Simulation summary

According to HSE06, the point defect v(Ga) in gallium nitride (charge 0, spin 3/2, about C3v symmetry, nucleus: Ga with 4 N at 1.92 to 1.96 Å, 1.92 Å from the atom with the most spin, mean of 6 alike) has a CQ(⁶⁹Ga) of 8.07 MHz, an EFG asymmetry parameter η of 0.81, a Voronoi spin population of the atom of -0.005 electrons, a s-projected spin magnetization within the atom's PAW sphere of -0.005 electrons, a p-orbital spin population in the atom's PAW sphere of -0.008 electrons and an atomic d spin population ρd (PAW sphere) of 0.008 electrons.
According to r²SCAN on HSE06 geometries, Ga on Zn's site next to a vacancy of In in InGaZnO4 in P2/m (Ga and Zn ordered in rows, charge -1, spin 1/2, on the In site with 6 O at a mean 2.19 Å, about Cs symmetry, nucleus: Ga with 5 O at 1.87 to 2.17 Å, 3.7 Å from the atom with the most spin, mean of 2 alike) has a CQ(⁶⁹Ga) of 9.00 MHz and a Voronoi spin population of the atom of -0.001 electrons.
According to HSE06, the point defect Co(Ga) in β-gallium oxide in C2/m (charge -1, spin 3/2, on the Ga site with 6 O at a mean 2.00 Å, about Cs symmetry, nucleus: Ga with 4 O at 1.84 Å, 3.26 Å from the atom with the most spin) has a CQ(⁶⁹Ga) of -19.8 MHz, an EFG asymmetry parameter η of 0.80, a Voronoi spin population of the atom of 0.001 electrons and a p-orbital spin population in the atom's PAW sphere of 0.001 electrons.